Simulation summary

AgW3 (Cmmm, no. 65)
functional: DFT-PBEsol
cell volume per atom: 15.9 Å³ per atom

HgSeTe2Zn2 (Imm2, no. 44), +0.5% uniaxial strain along [010]
functional: DFT-PBEsol
cell volume per atom: 28.1 Å³ per atom